Simulation summary

formula & space group & case & theory & remark & result \\
\hline
HfZrO4 & Cmmm & (100) surface, 13.7 Å film & HSE06@PBE & - & calculated band gap 5.63 eV \\
ScSbSe$_{2}$Te & R3m & 2D form, 1 layer thick & SevenNet-l3i5+D3(BJ) (machine-learned potential) & - & cleavage energy 0.40 J/m² \\
ZnIn2S4 & I41/amd & neutral Zn-on-In antisite, 28-atom cell & PBE+D3(BJ) & doubtful: the moment doesn't fit the electron count, so bands are partly filled on this k-mesh & total spin moment per cell 0.781 μB; largest on-site spin moment 0.110 μB \\
ZrTi$_{2}$GeO$_{8}$ & Pm & - & revPBE & doubtful: it includes the strain energy of another functional's geometry & ΔH$_{f}$ -2.59 eV per atom \\